Simulation summary

formula; space group; case; method; remark; energy barrier [eV]
Nb; Im-3m; exchange of a solute Rh atom with a neighboring Nb vacancy, 2.86 Å hop along (0.5, 0.5, 0.5) in fractional coordinates; r²SCAN; not checked against measurements; 1.30
Rh; Fm-3m; exchange of a solute Sn atom with a neighboring Rh vacancy, 2.69 Å hop along (0, 0.5, 0.5) in fractional coordinates; GGA-PBEsol; not checked against measurements; 0.81
Ru; P63/mmc; exchange of a solute Rh atom with a neighboring Ru vacancy, 2.64 Å hop along (0.33, 0.67, 0.5) in fractional coordinates; GGA-PBEsol; not checked against measurements; 2.39
Ta; Im-3m; exchange of a solute Mg atom with a neighboring Ta vacancy, 2.86 Å hop along (0.5, 0.5, 0.5) in fractional coordinates; r²SCAN; not checked against measurements; 0.62